Calculated properties

formula & case & functional & remark & result \\
\hline
Al vacancy near the SiO$_{2}$/Al$_{0.25}$Ga$_{0.75}$N interface, polar faces of Al$_{0.25}$Ga$_{0.75}$N & 3.9 Å inside Al$_{0.25}$Ga$_{0.75}$N from its N-polar (000$\bar{1}$) interface with SiO$_{2}$ (interface 2), bonded to 4 N & r2SCAN & one site in one model; not converged with the cell's size; the same calculation in HSE06 missed its lab check & effective correlation energy U (charge -1) -0.13 eV \\
single Re atom on free-standing monolayer 1H-MoSe$_{2}$ with one Se of the top layer substituted by O & - & RPBE on r2SCAN+rVV10 geometries & not checked against measurements; a trap on the path costs more to leave; leaving the opening costs more & barrier to pass through the sheet from where it lands (from above) 0.20 eV; barrier to pass through the sheet from where it lands (from below) 1.70 eV \\